First-principles data

r2SCAN meta-GGA run on Nb2V5W4 (P-1) finished: Bader volume averaged over Nb sites = 16.1 Å3, Bader volume averaged over V sites = 12.2 Å3, Bader volume averaged over W sites = 18.2 Å3
r2SCAN meta-GGA run on LaPd2Zn (Pnma) finished: Bader volume averaged over La sites = 21.4 Å3, Bader volume averaged over Pd sites = 21.3 Å3, Bader volume averaged over Zn sites = 13.9 Å3
r2SCAN meta-GGA run on Ba5Zn (P4/mmm) finished: Bader volume averaged over Ba sites = 56.9 Å3, Bader volume averaged over Zn sites = 46.4 Å3
r2SCAN+U+rVV10 run on YCrBr6 (C2) finished: Bader volume averaged over Y sites = 14.6 Å3, Bader volume averaged over Cr sites = 10.2 Å3, Bader volume averaged over Br sites = 36.2 Å3
r2SCAN meta-GGA run on γ-MoC finished: Bader volume averaged over Mo sites = 11.2 Å3, Bader volume averaged over C sites = 9.5 Å3
r2SCAN meta-GGA run on SrPd2Ag2Al (Cmmm) finished: Bader volume averaged over Sr sites = 18.3 Å3, Bader volume averaged over Pd sites = 23.5 Å3, Bader volume averaged over Ag sites = 20.4 Å3, Bader volume averaged over Al sites = 10.6 Å3
r2SCAN+rVV10 run on HgGaSeBr (P3m1) finished: Bader volume averaged over Hg sites = 37.2 Å3, Bader volume averaged over Ga sites = 13.9 Å3, Bader volume averaged over Se sites = 30.2 Å3, Bader volume averaged over Br sites = 33.6 Å3
r2SCAN meta-GGA run on ScCr2S4 (Imma) finished: Bader volume averaged over Sc sites = 10.2 Å3, Bader volume averaged over Cr sites = 10.6 Å3, Bader volume averaged over S sites = 24.6 Å3